A two-dimensional (2D) nanosheet of MoHfTe4 (biaxially strained in plane by +1.6%) was studied in r²SCAN (remark: doubtful: the cells may differ in a second way, such as a distortion that only some of them made, so their differences needn't come from the stated change), where its mean nearest-neighbour distance equals 2.797 Å, its vertical height h between the lowest and highest atoms equals 3.647 Å, its minimum first-shell coordination distance d_min of Hf equals 2.865 Å and its longest Hf–X distance (X = first-shell neighbor) equals 2.892 Å.
SnGeC2 (Cm) (+1% biaxial strain in the (001) plane, other dimensions held) was studied in r²SCAN, where its mean nearest-neighbour distance equals 2.042 Å, its minimum first-shell coordination distance d_min of Ge equals 1.974 Å and its longest Ge–X distance (X = first-shell neighbor) equals 2.032 Å.
Within PBE, Co2Ir (P3m1) (+1% [1-100] uniaxial strain, lateral dimensions fixed) is found to have a mean nearest-neighbour distance of 2.531 Å, a minimum first-shell coordination distance d_min of Co of 2.464 Å and a longest Co–X distance (X = first-shell neighbor) of 2.664 Å.
TiTaO4 (P-4m2) (on the lattice of ScTaO4) was studied in PBE, where its mean nearest-neighbour distance equals 1.986 Å and its ⟨d⟩ from the Ti site to its 4 NNs equals 2.002 Å.
Within PBEsol, a sheet of InGaS2 (on the lattice of InGaSe2) is found to have a mean nearest-neighbour distance of 2.475 Å, a vertical height h between the lowest and highest atoms of 4.755 Å and a ⟨d⟩ from the S site to its 3 NNs of 2.475 Å.
Within PBEsol, PbZnNiFe (P4mm) (in the FeNiHgPb lattice) is found to have a mean nearest-neighbour distance of 2.618 Å and a ⟨d⟩ from the Zn site to its 8 NNs of 2.575 Å.
Zn4MgCaAs4 (P2/m) (shear strain of +1.5% between the [100] and [010] directions) was studied in PBEsol, where its mean nearest-neighbour distance equals 2.561 Å, its minimum first-shell coordination distance d_min of As equals 2.474 Å and its longest As–X distance (X = first-shell neighbor) equals 2.961 Å.
Within PBEsol, K2TaBiO6 (Pm) (on the lattice of K2TaNbO6) is found to have a mean nearest-neighbour distance of 2.131 Å and a ⟨d⟩ from the Bi site to its 6 NNs of 2.017 Å.
A two-dimensional (2D) nanosheet of ordered InTe0.5Se0.5 (uniaxial strain εyy = +1%, y in-plane and ⊥ shortest lattice vector) was studied in PBEsol, where its mean nearest-neighbour distance equals 2.734 Å, its vertical height h between the lowest and highest atoms equals 5.418 Å, its minimum first-shell coordination distance d_min of Te equals 2.807 Å, its longest Te–X distance (X = first-shell neighbor) equals 2.810 Å and its lateral strain ε_lat (in-plane) equals -0.256 %.
Within PBE, ordered Ba0.5Sr0.5Al4 (Cmmm) (+1.6% [100] uniaxial strain, lateral dimensions fixed) is found to have a mean nearest-neighbour distance of 2.845 Å, a minimum first-shell coordination distance d_min of Sr of 3.460 Å and a longest Sr–X distance (X = first-shell neighbor) of 3.623 Å.
Within PBEsol, Sn3SSe2 (P-3m1) (in the Pb3SSe2 lattice) is found to have a mean nearest-neighbour distance of 3.004 Å and a ⟨d⟩ from the Sn site to its 6 NNs of 3.018 Å.
rhenium trioxide (ReO3) (P6_322) (+3% (0001) biaxial strain, out-of-plane dimension fixed) was studied in PBEsol, where its mean nearest-neighbour distance equals 1.909 Å, its minimum first-shell coordination distance d_min of Re equals 1.909 Å and its longest Re–X distance (X = first-shell neighbor) equals 1.909 Å.
Within PBEsol, Tl3SbS3 (R3m) (+2.25% [11-20] uniaxial strain, lateral dimensions fixed) is found to have a mean nearest-neighbour distance of 2.687 Å, a minimum first-shell coordination distance d_min of Sb of 2.456 Å and a longest Sb–X distance (X = first-shell neighbor) of 2.459 Å.
Within PBE, Cu2Pt (C2/m) (+3% (001) biaxial strain, out-of-plane dimension fixed) is found to have a mean nearest-neighbour distance of 2.629 Å, a minimum first-shell coordination distance d_min of Cu of 2.620 Å and a longest Cu–X distance (X = first-shell neighbor) of 2.821 Å.
ordered Hf0.5Zr0.5SiO4 (C222) (+1% [100] uniaxial strain, lateral dimensions fixed) was studied in PBE, where its mean nearest-neighbour distance equals 1.850 Å, its minimum first-shell coordination distance d_min of Zr equals 2.023 Å and its longest Zr–X distance (X = first-shell neighbor) equals 2.185 Å.
Within PBEsol, AlBN2 (P3m1) (+2% (0001) biaxial strain, out-of-plane dimension fixed) is found to have a mean nearest-neighbour distance of 1.657 Å, a minimum first-shell coordination distance d_min of Al of 1.822 Å and a longest Al–X distance (X = first-shell neighbor) of 1.903 Å.